bare Ru(0001) surface, reaction RuO4 → RuO3* + O* at a full inhibitor layer of 3-hexyne (bound by hexyne → C6H9* + ½ H2; 3.2 per nm²), 1.57 nm² surface unit cell, gas-phase pressure of 10 Pa by transition-state theory on rev-vdW-DF2//r2SCAN+rVV10 (remark: not checked against measurements; from a constrained structure, not a true saddle; its electronic state is in doubt; the adsorbed precursor is ionized, so this holds only at about one per cell; the top may be a constrained point on the way into the layer; with estimated vibrations) → kB T² d ln k/dT for the reaction from the adsorbed state at 250 °C 0.31 eV, base-10 logarithm of the unimolecular rate constant from the adsorbed state in s⁻¹ at 250 °C 8.7
amorphous Si3N4 with 4.3 NH2 and 4.3 NH per nm², reaction N-H* + Ru(EtCp)2 → N-Ru(EtCp)* + EtCpH (Ru(EtCp)2 = bis(ethylcyclopentadienyl)ruthenium) at a full inhibitor layer of butylamine (bound by BuNH2 → C4H11N*; 1.7 per nm²), 1.16 nm² cell, gas at 10 Pa by transition-state theory on r2SCAN+rVV10 (remark: not checked against measurements; an unconfirmed saddle; its edge-sharing tetrahedra may be unusually reactive; one patch of a glass that a learned potential made; the slab has a lower form; with estimated vibrations) → kB T² d ln k/dT for the reaction from the adsorbed state at 250 °C 2.50 eV, log10 of the pre-exponential factor for the reaction from the adsorbed state in s⁻¹ at 250 °C 12.9, base-10 logarithm of the unimolecular rate constant from the adsorbed state in s⁻¹ at 250 °C -11.2, log10(k_−1/s⁻¹) for the reverse step at 250 °C 9.1, log10 of the reaction probability at 250 °C -19.8
bare W(110), reaction Al(iBu)3 → C12H26Al* + H* (by C-H scission; Al(iBu)3 = triisobutylaluminium), 1.48 nm² cell, gas at 10 Pa by transition-state theory on optB88-vdW//r2SCAN+rVV10 (remark: r2SCAN+rVV10 missed its lab check on sticking probabilities; with estimated vibrations) → kB T² d ln k/dT for the reaction from the adsorbed state at 250 °C 0.41 eV, base-10 logarithm of the unimolecular rate constant from the adsorbed state in s⁻¹ at 250 °C 9.6, log10(k_−1/s⁻¹) for the reverse step at 250 °C -0.3, log10 of the reaction probability at 250 °C 0.0
amorphous SiO2 with 4.1 OH per nm², reaction O-H* + Ru(C6H6)(chd) → O-Ru(C6H6)(chd·H)* (Ru(C6H6)(chd) = (benzene)(1,3-cyclohexadiene)ruthenium) at a full inhibitor layer of acetic acid (bound by AcOH + OH* → C2H3O2* + H2O; 3.4 per nm²), 1.45 nm² cell, gas at 10 Pa by transition-state theory on rev-vdW-DF2//r2SCAN+rVV10 (remark: not checked against measurements; a spectator ligand has slipped on or left its metal; one patch of a glass that a learned potential made; the slab has a lower form; with estimated vibrations) → kB T² d ln k/dT for the reaction from the adsorbed state at 250 °C 2.55 eV, base-10 logarithm of the unimolecular rate constant from the adsorbed state in s⁻¹ at 250 °C -12.0, log10(k_−1/s⁻¹) for the reverse step at 250 °C 3.1, log10 of the one-way (forward) rate per site in s⁻¹ at 250 °C, with no reverse reaction -20.5